First-principles data

BiMg5Sc6 (Cmmm, No. 65) | r2SCAN meta-GGA | Fermi-level DOS including spin-orbit effects: 0.75 per eV per atom
BaMnSb2 (I4/mmm, No. 139) | r2SCAN+rVV10 | Fermi-level DOS including spin-orbit effects: 0.11 per eV per atom
Sc2Pt2Al3Si (Cm) | r2SCAN meta-GGA | Fermi-level DOS including spin-orbit effects: 0.25 per eV per atom | cohesive energy Ec including the spin-orbit interaction: 5.25 eV per atom
Sb3Sc5 (P63/mcm, No. 193) | r2SCAN meta-GGA | Fermi-level DOS including spin-orbit effects: 0.61 per eV per atom
CuGaIrPt (F-43m, No. 216) | r2SCAN meta-GGA | Fermi-level DOS including spin-orbit effects: 0.34 per eV per atom
Au3Ga4La2Mg (P-4m2, No. 115) | r2SCAN meta-GGA | Fermi-level DOS including spin-orbit effects: 0.42 per eV per atom
AgAuGa (P-6m2) | r2SCAN meta-GGA | Fermi-level DOS including spin-orbit effects: 0.30 per eV per atom
DyIr2B2 (Fddd) | r2SCAN meta-GGA | Fermi-level DOS including spin-orbit effects: 0.40 per eV per atom
AuPtY2 (P21/m, No. 11) | r2SCAN meta-GGA | Fermi-level DOS including spin-orbit effects: 0.52 per eV per atom
Au5Pt (C2/m, No. 12) | r2SCAN meta-GGA | Fermi-level DOS including spin-orbit effects: 0.33 per eV per atom
Ga12Pt7Sr2 (P-6, No. 174) | r2SCAN meta-GGA | Fermi-level DOS including spin-orbit effects: 0.28 per eV per atom
Sc2PtZn3 (Fmmm) | r2SCAN meta-GGA | Fermi-level DOS including spin-orbit effects: 0.46 per eV per atom | cohesive energy Ec including the spin-orbit interaction: 3.59 eV per atom
HgSn2As2 (R-3m) | r2SCAN+rVV10 | Fermi-level DOS including spin-orbit effects: 0.29 per eV per atom
TaNbZn2 (P4/mmm) | r2SCAN meta-GGA | Fermi-level DOS including spin-orbit effects: 0.42 per eV per atom | cohesive energy Ec including the spin-orbit interaction: 4.28 eV per atom
CuO2Pt (Pmmm, No. 47) | r2SCAN+U | Fermi-level DOS including spin-orbit effects: 0.35 per eV per atom
BaRh2Sn2 (P4/nmm, No. 129) | r2SCAN meta-GGA | Fermi-level DOS including spin-orbit effects: 0.66 per eV per atom